Computed values

With r2SCAN meta-GGA, we obtain for rhombohedral Tl3AsSe3 (No. 160) a formation energy of -0.38 eV/atom.
Calculations on SrFeF6 (C2/m) with r2SCAN+U yield a magnetic moment of 0.50 μB/atom.
With diffusion Monte Carlo on cohesion (with LDA's fixed nodes, against r2SCAN+rVV10), we obtain for trigonal BaMg2Sb2 (No. 164) a correction by diffusion Monte Carlo to the cohesive energy of -0.25 eV per atom.
Calculations on NbMnAs (P-62m) with DFT (PBE) yield a density of 8.34 g/cm³, an energy above competing phases of 34 meV/atom, a cohesive energy of 5.05 eV/atom and a states at Fermi level of 0.56 per eV per atom.